Simulation summary

Task: estimate the DFT-LDA result for the polar Pca2₁ phase of Hf$_{0.5}$Zr$_{0.5}$O$_{2}$ with 6.25 cat.% Al and compensating vacancies on 1.56% of O sites ((001) film at 0% biaxial strain, one quasi-random Hf15Zr15Al2O63 cell, uniform polarization reversal through the tetragonal structure) (remark: not checked against measurements; the tetragonal structure is distorted).
Answer: energy barrier to polarisation reversal, ΔE$_{b}$ 50.1 meV per formula unit, energy of the switched state relative to the initial state, with the dopant sites unchanged 38.4 meV per formula unit and half the switched polarization along c 47.3 μC/cm²

Task: estimate the r²SCAN+rVV10 result for the reaction Hf(NMe3)2* + 4 Cl* → Hf vacancy + HfCl4(NMe3)2(g) at a top Hf atom (originally bonded to 4 O and 3 Cl) on chlorinated m-HfO$_{2}$($\bar{1}$11), Cl areal density 9.2 × 10¹⁴ cm⁻² (1.31 nm² cell) (remark: not checked against measurements; a state may be metastable; includes the strain of a crowded layer; may include a rearrangement of the surface).
Answer: E$_{des}$ of the etch product 1.61 eV

Task: estimate the LAK on r²SCAN geometries result for an O atom (bonded to 2 In and 2 Zn at 1.98 to 2.16 Å) in a-In–Ga–Zn–O with cation ratio In:Ga:Zn = 4:2:3 (defect-free, quenched sample 2) (remark: such values missed their lab check; a learned potential made the glass).
Answer: C_Q (e²qQ/h) of ¹⁷O 2.39 MHz

Q: What does r²SCAN+rVV10 give for a free-standing (100) film of 8 cation layers cut from anatase (I41/amd) TiO2 (2×1 cell, with 2 × (O replaced by 2 F) on each face per 72 Å² cell) (remark: not checked against measurements)?
A: The mean F–cation distance for F atoms bonded to 1 cation at the surface is 1.75 Å, the average Bader charge q(F) at surface sites with 1 nearest-neighbour cation is -0.58 e, the average surface M–F_2c bond length is 1.99 Å, the average Bader charge on surface F atoms bonded to 2 cations is -0.71 e, the average surface M–O_2c bond length is 1.83 Å and the average Bader charge on surface O atoms bonded to 2 cations is -1.02 e.

Q: What does ωB97X-D3(BJ) give for an intermediate of the gas-phase reaction HN(CH3)2 + SiCl(OSiH3)3 → HCl + Si(OSiH3)3(N(CH3)2) (singlet, whose only reacting bonds are the old H-N and the new Si-N; second reactant: a molecular model of a chloride; surface modeled: silica)?
A: The ΔS(298 K, 1 bar) relative to separated reactants is -206.6 J/(mol K) and the Hirshfeld charge of the first reactant fragment is 0.38 e.

Q: What does PW6B95-D3(BJ)//ωB97X-D3(BJ) give for the gas-phase protolysis Ir(MeCp)(cod) + HI → Ir(cod)I + MeCpH (MeCpH: 1-methylcyclopentadiene, cod: 1,5-cyclooctadiene) (remark: the same calculation in ωB97M-V missed its lab check on transition metals' reaction enthalpies)?
A: The H(products) − H(reactants) at 298 K is 75.6 kJ mol⁻¹.

Q: What does RPBE//rev-vdW-DF2 give for the reaction AlCpCl* → AlCl* + (Cp)* on Al-terminated RuAl(100) (remark: no saddle, and the path may rise further)?
A: The energy of the highest point on the proposed path relative to the adsorbed reactant is 0.54 eV.

Q: What does binary-encounter-Bethe (BEB) theory on Hartree-Fock orbitals with an ωB97M-V threshold give for gaseous Sn(SH)3 (name: tris(sulfanyl)tin) (remark: not checked against measurements)?
A: The maximum total EI cross section is 15.8 Å² and the electron energy E$_{max}$ at peak ionization cross section is 59 eV.

Task: estimate the rev-vdW-DF2 result for the IrF$_{5}$* → IrF$_{4}$* + F* step on the Si-terminated IrSi(011) slab (axes b < a < c).
Answer: breaking Ir-F bond distance at the TS 2.60 Å, magnitude of the imaginary frequency at the transition state in the rigid-slab approximation 124 1/cm, total net Bader charge of the adsorbed species in the TS geometry -1.91 e and zero-point energy contribution to the forward activation barrier -0.02 eV

Q: What does rev-vdW-DF2 give for an ordered monolayer of the phosphonic acid C7H9O3P (R-PO(OH)2 → RPO3H* + H*, R = benzyl, H* on a surface anion) on bare wurtzite ZnO(10-10) (2.39 molecules per nm², 2 per cell) (remark: protons moved, so the layer isn't quite the equation's product)?
A: The average number of molecule–surface bonds is 2 per molecule and the average O–Zn bond length (molecule–surface) is 1.97 Å.

Task: estimate the r²SCAN+rVV10 result for a free-standing (-101) film of 8 cation layers cut from monoclinic (P21/c) Hf0.5Zr0.5O2 (Hf and Zr in alternate planes, with 1 × (O added as a peroxide) on each face per 35 Å² cell) (remark: not checked against measurements).
Answer: cation layer 7–8 spacing (numbering from the higher-E$_{vac}$ side) 1.893 Å

Task: estimate the DFT-LDA result for Fe-doped tetragonal (P42/nmc) Hf$_{0.5}$Zr$_{0.5}$O$_{2}$ with Fe on 12.5% of cation sites and compensating vacancies on 3.12% of O sites (stress-free, one quasi-random Hf14Zr14Fe4O62 cell) (remark: not checked against measurements; the tetragonal cell is distorted, and is tetragonal only on average).
Answer: theoretical E$_{gap}$ (counting any defect levels) 0.44 eV

Task: estimate the HSE06 on r²SCAN geometries result for an In atom (bonded to 6 O; 3.56 Å from the defect) at an O vacancy holding one H (charge +1; as H on metal; the missing O was bonded to 2 In, 1 Ga and 1 Zn; nearest metals Zn at 2.0 Å, In at 2.1 Å, Ga at 2.3 Å, In at 2.5 Å and Zn at 3.2 Å) in a-In–Ga–Zn–O with cation ratio In:Ga:Zn = 3:1:2 (remark: such values missed their lab check, which had only other elements; a learned potential made the glass).
Answer: quadrupole coupling constant C_Q of ¹¹⁵In -119 MHz

Task: estimate the rev-vdW-DF2 result for P in place of one Rh atom 0.7 Å below the stepped Rh(211) surface (remark: this method missed its lab check on pure metals).
Answer: substitution energy E$_{sub}$ with PH$_{3}$ gas minus 3/2 H$_{2}$ as the P reservoir and solid Rh as the Rh reservoir -1.94 eV and segregation energy E$_{seg}$ with respect to the same type of site at a depth of 4.5 Å (negative if this site is favoured) -1.57 eV

Task: estimate the r2SCAN meta-GGA result for an N dangling bond (backed by three Ga) with O in place of the N near the interface of Si3N4 on the polar faces of GaN (1.0 Å into the GaN from interface 2, the N face, (000-1), of GaN against Si3N4) (remark: one site in one model; shallow levels aren't counted).
Answer: sole stable charge state within the GaN band gap 0.00 e

Q: What does r2SCAN meta-GGA give for an O atom (bonded to 2 Ga and 1 Zn; to 1 In, 1 Ga and 1 Zn without the defect; 2.27 Å from the defect) at an O vacancy holding two H (charge +2; as one H on metal and a hydroxyl; the missing O was bonded to 1 In, 1 Ga and 2 Zn; nearest metals In at 1.8 Å, Zn at 2.0 Å, Zn at 2.2 Å, Ga at 2.4 Å and Zn at 3.6 Å) in a-In–Ga–Zn–O with cation ratio In:Ga:Zn = 2:1:1 (remark: not checked against measurements; a learned potential made the glass; without the cell's charged background, about 0.2 eV higher per unit of positive charge; with the core hole its sign may differ)?
A: The initial-state oxygen 1s core-electron binding energy minus its mean value in the film without defects is -0.07 eV and the O 1s binding energy shift without final-state effects, relative to the same atom in the absence of the defect is 0.05 eV.

Q: What does r²SCAN+rVV10 give for anatase TiO$_{2}$ co-doped with 1 In and 1 P on Ti sites per 8 formula units (lowest arrangement found, stress-free, space group Cm, the ideal anatase cell's axes a ≤ b) (remark: not checked against measurements)?
A: The length of lattice vector a is 3.640 Å, the unit-cell edge length b is 3.772 Å, the c lattice parameter is 9.992 Å and the cell volume per formula unit is 34.30 Å³.

Task: estimate the RPBE result for hcp magnesium (P6$_{3}$/mmc, No. 194) (remark: not checked against measurements).
Answer: ρ₀λ product along a (constant mean free path approximation) 10.0 ×10⁻¹⁶ Ω m², c-axis ρ₀λ figure of merit in the constant-mean-free-path approximation 9.04 ×10⁻¹⁶ Ω m² and ρλ averaged over directions at constant λ 9.68 ×10⁻¹⁶ Ω m²

Task: estimate the rev-vdW-DF2//r²SCAN+rVV10 result for the reaction O-[C3H9Si]* + AlMe3 → O-AlMe2* + [C3H9Si]Me (AlMe3 = trimethylaluminium) at a full inhibitor layer of (dimethylamino)trimethylsilane (bound by SiMe3(NMe2) + H* → SiC3H9* + C2H7N; 2.7 per nm²), less one molecule per cell, on OH-terminated amorphous Al$_{2}$O$_{3}$ (7.2 OH nm⁻²) (1.11 nm² cell) (remark: not checked against measurements; from a constrained structure, not a true saddle; one patch of a glass that a learned potential made; the slab has a lower form).
Answer: transition-state energy relative to the separated reactants 0.43 eV and activation energy from the adsorbed state 2.01 eV

Task: estimate the HSE06 hybrid DFT result for one added water molecule (whole or as two hydroxyls) in amorphous InGaZnO4 (at a site beside a void where it rests at charge 0 as two hydroxyls, with O bonded to Zn at 2.03 Å, Zn at 2.20 Å, In at 2.29 Å, and O bonded to In at 2.18 Å, In at 2.19 Å) (remark: a learned potential made the glass; not checked against measurements, and a related check on crystals missed; one site in one model).
Answer: E(2 OH) − E(intact molecule) -0.37 eV

Q: What does r²SCAN+rVV10 give for PH$_{3}$ over Ir(111) partly covered by a (2×2) O adlayer of one-quarter monolayer in fcc threefold hollows (coverage 0.98 per nm², reacted: split into PH (on Ir and O), OH (with O from the surface, unbound) and H (on Ir), 2 P-H bonds opened) (remark: not checked against measurements; other products may be lower)?
A: The reactive chemisorption energy, gas-phase reference (negative = exothermic) is -3.59 eV.

Q: What does LAK give for Ir$_{2}$CaGe$_{2}$ (I4/mmm, No. 139) (r2SCAN structure)?
A: The G/A (ballistic) across (001) is 0.473 ×10¹⁵ S/m², the G/A (ballistic) across (100) is 0.359 ×10¹⁵ S/m², the G/A (ballistic) across (110) is 0.343 ×10¹⁵ S/m², the G/A (ballistic) across (101) is 0.377 ×10¹⁵ S/m² and the G/A (ballistic) across (111) is 0.353 ×10¹⁵ S/m².

Q: What does DD-PBE0 on HSE06 geometries give for a hydrogen interstitial defect in baddeleyite (zirconia) (charge 0, spin 1/2, about C1 symmetry, nucleus: Zr with 7 O at 2.13 to 2.26 Å and 1 H at 2.36 Å, with the most spin) (remark: hardly checked against measurements for such a metal; this charge is never the stable one; much of the isotropic part may be the PAW potential's error; the isotropic part is numerically unsure by about 3 MHz; the orbital term is left out, and may be large; the isotropic part lacks core polarization)?
A: The ⁹¹Zr isotropic hyperfine coupling constant is 58.3 MHz.

Q: What does HISS give for an O vacancy near the interface of amorphous HfO2 on amorphous In3GaZn2O8 (0.7 Å into the amorphous In3GaZn2O8 from interface 2, at a site bonded to 1 Hf + 3 In) (remark: one site in one model; not converged with the cell's size; a lower structure may be missing; the same calculation in HSE06 missed its lab check)?
A: The effective electron correlation energy, U_eff, of the defect in charge state +1 is -0.91 eV.